First-principles data

* BH₂N(C(CH₃)(NCH₃))(CH₃) on Ni(111): r²SCAN+rVV10//rev-vdW-DF2 (remark: the same calculation in rev-vdW-DF2 missed its lab check on binding energies) Gibbs free energy change on adsorption (harmonic) at 200 °C and 10 Pa -1.32 eV, Gibbs free energy change on adsorption (harmonic) at 300 °C and 10 Pa -1.00 eV, Gibbs free energy change on adsorption (harmonic) at 400 °C and 10 Pa -0.68 eV
* zinc-blende InP (space group F-43m, no. 216), fluorine substitutional on phosphorus, neutral, F relaxed off-center, resembling a vacancy-interstitial pair: HSE06 (remark: rough, as an atom is too loosely held to be harmonic) smallest eigenvalue of the on-site force-constant matrix of F 0.9 eV/Å², intermediate principal value of the onsite force-constant tensor Φii of the fluorine atom 2.0 eV/Å², on-site force constant of F along the stiffest direction 8.3 eV/Å²
* bare (110) face of molybdenum, reaction Mo(PhEt)2 → C16H19Mo* + H* (by C-H scission; Mo(PhEt)2 = bis(ethylbenzene)molybdenum) at a full inhibitor layer of butanethiol (bound by BuSH → C4H9S* + ½ H2; 5.9 per nm²), less one molecule per cell,, in-plane cell area 1.54 nm²: rev-vdW-DF2//r²SCAN+rVV10 (remark: not checked against measurements; an unconfirmed saddle) barrier height measured from the adsorbed state 1.99 eV
* oxygen vacancy in 3:1:2 amorphous In-Ga-Zn oxide (In:Ga:Zn cation ratio), 168-atom cell, configuration 6, Fermi energy at the conduction band edge, ½O₂ reference: HSE06 (relaxed in HSE06) (remark: a learned potential made the glass; not checked against measurements; corrected for the glass's own relaxation) formation energy of the energetically most favourable site, charge 0 2.36 eV
* reaction 1/2 [NiCl2]2(g) + 1/2 Si3H8(g) → NiSi(s) + 1/2 SiCl4(g) + 2 H2(g): ωB97M(2) with measured sublimation enthalpies and rev-vdW-DF2's formation energy of the solid (remark: the same calculation in ωB97M-V missed its lab check) ΔrH(298 K) -3.31 eV
* amorphous In-Zn oxide (In:Zn = 5:1), In atom (bonded to 5 O; to 6 O without the defect; 2.69 Å from the defect) at interstitial H (charge -1; as a hydroxyl; nearest metals Zn at 2.4 Å, Zn at 2.5 Å, In at 2.7 Å, In at 2.7 Å and In at 3.5 Å): r2SCAN (remark: such values missed their lab check, which had only other elements; a learned potential made the glass; it may ionize in a larger cell; metals trap two of the electrons, and in HSE06 such forms are almost never as stable as charge +1; includes a lasting rearrangement of the glass) C_Q(¹¹⁵In) 248 MHz, EFG asymmetry parameter η 0.58
* aqueous [PbF3]⁻, trigonal pyramidal, singlet: ωB97M-V/SMD//B3LYP-D4 with no outer waters orbital energy of the HOMO -9.953 eV, LUMO level (possibly a diffuse orbital) 1.180 eV, Gibbs energy of solvation in a continuum solvent -309.3 kJ mol⁻¹, dipole moment about the center of mass 11.33 D
* Sr₂GeN₂ (space group Cmce, no. 64), r2SCAN-optimized geometry with lattice parameters a < b < c: PBEsol (remark: its Fermi surface is small, so slight doping could change this greatly) resistivity–mean free path product for transport along a, constant-λ approximation 176 ×10⁻¹⁶ Ω m², product of bulk resistivity and electron mean free path for current along b, with constant mean free path 1320 ×10⁻¹⁶ Ω m², resistivity–mean free path product for transport along c, constant-λ approximation 328 ×10⁻¹⁶ Ω m², product of bulk resistivity and electron mean free path ρ0λ (constant λ, conductivity averaged over directions) 316 ×10⁻¹⁶ Ω m²
* CH₃C(ads) on RuAl(100) with Al termination: rev-vdW-DF2 q_ads (Bader) -1.70 e, adsorption-induced work function change at a coverage of one adsorbate per 1.07 nm² 0.17 eV, largest harmonic frequency of the adsorbed species 2923 cm⁻¹
* Cu(100) (clean surface), ordered monolayer of the thiol C8H18S (R-SH → RS* + ½ H2, R = octyl), packing density 3.94 molecules/nm², 1 per supercell: rev-vdW-DF2 (remark: this kind of calculation missed its lab check; without the metal adatoms that real thiolates bind; such tilts were far too large) tail tilt angle θ from the surface normal 48 degrees
* 4H-SiC, boron substitutional on carbon neighboring an oxygen substitutional on carbon, polytype 4H, defect charge -1, C position with 4-fold Si coordination at 1.89 Å: r2SCAN Si Bader charge (one atom, 1.6 Å from the defect center) 1.87 e, q_Bader(Si) averaged over 2 atoms 2.3 Å from the defect center 2.85 e, q_Bader(Si) averaged over 2 atoms 2.4 Å from the defect center 2.53 e, q_Bader(C) averaged over 2 atoms 2.5 Å from the defect center -2.76 e, Si Bader charge (one atom, 2.9 Å from the defect center) 2.74 e, q_Bader(C) averaged over 2 atoms 3.1 Å from the defect center -2.75 e
* chlorine-on-oxygen substitutional defect in amorphous indium-gallium-zinc oxide (In:Ga:Zn molar ratio of 3:2:1), O site, original bond lengths 1.97 Å (Ga) and 2.12, 2.19, 2.22 Å (In): r2SCAN (remark: a learned potential made the glass; not checked against measurements; one site in one model) O vacancy filling energy relative to ½Cl₂ (q = 0 empty, q = +1 filled, EF at the CBM, negative if exothermic) -1.97 eV, O vacancy filling energy relative to ½Cl₂ (q = +2 empty, q = +1 filled, EF at the CBM, negative if exothermic) -1.49 eV